Q: What does r2SCAN give for the (112) surface of D022 NbAl3?
A: The work function φ is 4.3 eV.

Task: estimate the Boltzmann equation in r2SCAN result for AuScS2 (R-3m, #166).
Answer: proportion of κL due to wave-like phonon tunnelling at 300 K (Boltzmann equation, r2SCAN) 1.34 %, highest-to-lowest directional ratio of lattice thermal conductivity κl at 300 K obtained by solving the BTE with r2SCAN force constants 1.39, worst-direction phonon thermal conductivity kph at 300 K (Boltzmann transport, r2SCAN) 6.86 W m-1 K-1, average phonon linewidth-to-frequency ratio at 300 K from the Boltzmann transport equation with r2SCAN 1.79 %, average lattice thermal conductivity at 300 K from the Boltzmann transport equation with r2SCAN 7.76 W m-1 K-1 and isotropically averaged lattice contribution to the thermal conductivity for a crystallite size of 50 nm at 300 K (DFT, r2SCAN) 4.3 W m-1 K-1

Q: What does r2SCAN give for Y5Si3C (P63/mcm)?
A: The magnetic moment per atom is 0.0 μB per atom.

Task: estimate the r2SCAN result for Na2CeO3 (C2/c, #15).
Answer: enthalpy of formation -2.7 eV atom⁻¹

Q: What does PBEsol give for HfRuGa (P-62m, #189)?
A: The ρ_calc is 12.22 g cm⁻³, the formation energy with respect to competing phases is -15 meV per atom and the D(EF) is 0.26 per eV per atom.

Q: What does r2SCAN+U give for CrVO4-type TiPO4?
A: The maximum local magnetic moment is 0.70 μB, the saturation magnetisation μ_0M_s is 0.00 T and the energy of the lowest non-ferromagnetic order relative to the ferromagnetic state is -20 meV per magnetic atom.

Task: estimate the r2SCAN result for Ge5Se6 (C2/m, #12).
Answer: bulk modulus B 38 GPa

Task: estimate the r2SCAN, from the Fermi surface result for Ca3Au (Pnma, #62).
Answer: average Drude plasma frequency 2.87 eV

Task: estimate the full matrix elements in PBEsol, on HSE06's bands result for CaBi2O6 (P-31m).
Answer: μn computed using full matrix elements 120 cm2/V·s

Task: estimate the r2SCAN+DMFT at 600 K with no U on the anions, paramagnetic, at long wavelengths result for Sc3CrO6 (R-3, #148).
Answer: DMFT refractive index n in the long-wavelength limit 2.11

Task: estimate the HSE06 result for Li2MgTiO4 (C2, #5).
Answer: computed minimum direct band gap 3.91 eV, ρ_calc 3.50 g cm⁻³ and formation energy with respect to competing phases 30 meV per atom

Task: estimate the r2SCAN result for Na3Ag2In9 (Immm, #71).
Answer: computed band gap Eg 0.0 eV

Task: estimate the r2SCAN+D4 result for Nb2SbS10 (P2_12_12, #18).
Answer: volume per atom 28 Å³ per atom

Q: What does evGW0 give for BaZn2O3 (Immm, #71)?
A: The computed band gap Eg is 3.8 eV.

Task: estimate the r2SCAN result for the (10-10) surface of NdFe4Co (P-6m2, #187).
Answer: surface energy per unit area 1.8 J m⁻²

Q: What does r2SCAN+rVV10 give for C15 HfCr2?
A: The magnetic moment per atom is 0.0 μB per atom.

Q: What does Boltzmann equation in r2SCAN, with Al's mass set to 10.8 give for Cu2GaAlS4 (I-4, #82) (temperature: 300, mass of: Al, mass: 10.8)?
A: The orientation-averaged phonon thermal conductivity at 300 K from the Boltzmann transport equation using r²SCAN and a modified mass for one element is 7.26 W m-1 K-1, the largest eigenvalue of κ_lat (r2SCAN, phonon BTE, T = 300 K, one element's mass altered) is 7.37 W m-1 K-1, the κ_lat along the lowest-conductivity axis (T = 300 K, BTE, r²SCAN, mass of one atomic species changed) is 7.05 W m-1 K-1, the κL,max/κL,min at 300 K (r²SCAN, BTE, mass of one element modified) is 1.05, the direction-averaged κL at 300 K without isotope scattering (r2SCAN phonon BTE, modified atomic mass for one element) is 7.29 W m-1 K-1 and the average phonon linewidth-to-frequency ratio at 300 K from the r2SCAN Boltzmann transport equation with the mass of one element modified is 2.20 %.

Q: What does r2SCAN give for AgHg2InS4 (I-42m, #121)?
A: The enthalpy of formation is -0.4 eV atom⁻¹.

Task: estimate the G0W0 with spin-orbit coupling result for ReAlGe (P4/nmm, #129).
Answer: computed band gap Eg 0.4 eV

Q: What does r2SCAN give for Y2ZnS (Cmcm, #63)?
A: The ρ_calc is 5.11 g cm⁻³, the formation energy with respect to competing phases is -4 meV per atom, the cohesive energy (E_coh) is 4.51 eV atom⁻¹ and the D(EF) is 0.58 per eV per atom.

Q: What does r2SCAN give for high-temperature BaSiO3?
A: The largest principal value of the lattice thermal conductivity tensor at 300 K calculated with the r²SCAN functional is 2.41 W m-1 K-1.

Q: What does r2SCAN give for Zn2GeSiN4 (P21)?
A: The enthalpy of formation is -0.6 eV atom⁻¹.

Q: What does r2SCAN give for Ba4Ir2O9 (P-3m1)?
A: The volume per atom is 16 Å³ per atom.

Task: estimate the Boltzmann equation in the hybrid HSE06 result for Y2ZrO5 (Cmcm, #63) (temperature: 300).
Answer: mean phonon thermal conductivity at 300 K from Boltzmann transport with the HSE06 hybrid functional 11.82 W m-1 K-1, lattice contribution to the thermal conductivity at 300 K, minimized over direction (Boltzmann equation, HSE06 hybrid functional) 9.20 W m-1 K-1, highest-to-lowest directional ratio of lattice thermal conductivity κl at 300 K obtained by solving the BTE with HSE06 1.54, mean relative phonon linewidth at 300 K (BTE, HSE06) 1.75 % and relative coherence contribution to the lattice thermal conductivity at 300 K (BTE, HSE06) 3.81 %